crystal & space group & system & method & remark & result \\
\hline
IrO2 & P42/mnm & - & DFT (LDA) & - & mean density of states in a window of roughly ±0.4 eV centred on E$_F$ 0.477 states/eV per atom \\
SnCuBa & #129 & - & DFT-HSE06 & - & mean density of states in a window of roughly ±0.4 eV centred on E$_F$ 0.459 states/eV per atom \\
β-Nb2C & P-31m & Mn substituting for Nb, 1 in 18 & DFT-PBEsol & - & mean density of states in a window of roughly ±0.4 eV centred on E$_F$ 0.489 states/eV per atom; near-E$_F$ spin polarization 1.18 %; total spin moment per cell 0.791 Bohr magnetons; maximum site-projected spin moment 1.059 Bohr magnetons \\
Ni$_4$Pt$_2$Fe$_3$Mn$_3$ & #10 & neutral antisite Ni on the Mn sublattice (NiMn) (next to 4 Mn, 4 Ni and 4 Pt), calculated in a cell of 36 atoms & DFT-r2SCAN & - & mean density of states in a window of roughly ±0.4 eV centred on E$_F$ 0.579 states/eV per atom; near-E$_F$ spin polarization -36.20 %; total spin moment per cell 49.97 Bohr magnetons; maximum site-projected spin moment 3.730 Bohr magnetons \\
Hf$_4$O & #15 & Zr on the Hf site (ZrHf) (14-fold site), 1 of 24 replaced & DFT-HSE06 & - & mean density of states in a window of roughly ±0.4 eV centred on E$_F$ 0.405 states/eV per atom \\
Co$_4$ZrMg & #216 & neutral vacancy on the Co sublattice (VCo), calculated in a cell of 24 atoms & DFT-r2SCAN & - & mean density of states in a window of roughly ±0.4 eV centred on E$_F$ 0.818 states/eV per atom; near-E$_F$ spin polarization -43.14 %; maximum site-projected spin moment 1.675 Bohr magnetons \\
CaCo2In9 & P6/mmm & Fe substituting for Co, 1 in 6 & DFT-HSE06 & - & mean density of states in a window of roughly ±0.4 eV centred on E$_F$ 0.241 states/eV per atom \\
Ir$_4$TiHf$_7$ & #8 & two dopants in close proximity & DFT-r2SCAN & - & mean density of states in a window of roughly ±0.4 eV centred on E$_F$ 0.557 states/eV per atom \\
Li3MgRh4Zn4 & Cm & - & DFT (LDA) & - & mean density of states in a window of roughly ±0.4 eV centred on E$_F$ 0.475 states/eV per atom \\
VMnCsCl$_6$ & #149 & neutral Cu interstitial (Cu$_{\mathrm{i}}$), calculated in a cell of 27 atoms & DFT-r2SCAN & doubtful & mean density of states in a window of roughly ±0.4 eV centred on E$_F$ 0.268 states/eV per atom \\
Zn$_3$AuIr$_2$ & #12 & Ga on the Zn site (GaZn) (8-fold site), 1 of 12 replaced & DFT-r2SCAN & - & mean density of states in a window of roughly ±0.4 eV centred on E$_F$ 0.200 states/eV per atom \\
Fe$_2$CuAgO$_4$ & #187 & Au on the Ag site (AuAg), 1 of 4 replaced & DFT-PBEsol & doubtful: it relaxed to a cell whose proportions differ from the given one's by over 8% & mean density of states in a window of roughly ±0.4 eV centred on E$_F$ 0.643 states/eV per atom; near-E$_F$ spin polarization -83.13 %; total spin moment per cell 8.226 Bohr magnetons; maximum site-projected spin moment 0.993 Bohr magnetons \\